## Zr2Si/Si(001) Schottky junction, with interfacial Li
r2SCAN results
interface energy: 0.52 J/m²

## P21/c Pb2O3(100) on P-4m2 AlInP2(112) [zincblende (110)]
r2SCAN+rVV10 with HSE06 band edges results
valence offset (film less substrate): -1.36 eV
conduction offset (film less substrate): -1.56 eV